Calculated properties

amorphous InGaZnO4 of low density (4.75 g/cm³), O atom (neighbours Ga at 1.83 Å (which has 3 O), In at 2.03 Å (5 O), Zn at 2.10 Å (4 O); 3.14 Å from the defect) at an O vacancy (charge 0; the missing O was bonded to 1 In, 1 Ga and 1 Zn; nearest metals In at 1.6 Å, Ga at 1.7 Å, Zn at 1.8 Å, In at 3.7 Å and Zn at 4.0 Å) | HSE06 ΔSCF on r2SCAN geometries (remark: not checked against measurements; a learned potential made the glass) | ΔBE(O 1s) relative to the O mean in the defect-free film -0.45 eV
amorphous SiO$_{2}$ with 4.1 OH groups/nm², O atom (in a molecule with no bond to the surface; bonded to H and C; accepting an H bond from O, donating an H bond to O) of intact adsorbed MeOH, adsorption density 0.69 nm⁻² | PBEsol ΔSCF on r2SCAN+rVV10 geometries (remark: not checked against measurements; one small patch, and a learned potential made the glass; the surface is metastable, as it has a lower form) | O 1s core-level shift relative to O bonded to H and C in gas-phase methanol -0.39 eV
indium zinc oxide (amorphous, 1 In per 1 Zn), O atom (neighbours Zn at 1.96 Å (which has 4 O), In at 2.07 Å (5 O), In at 2.12 Å (5 O); 2.57 Å from the defect) at interstitial H (charge -1; as H on metal; nearest metals Zn at 1.7 Å, In at 1.8 Å, Zn at 2.7 Å, Zn at 2.8 Å and Zn at 2.8 Å) | HSE06 ΔSCF on r2SCAN geometries (remark: not checked against measurements; a learned potential made the glass; usually not the lowest form at this charge; without the cell's charged background, about 0.2 eV higher per unit of positive charge) | ΔBE(O 1s) relative to the O mean in the defect-free film -0.18 eV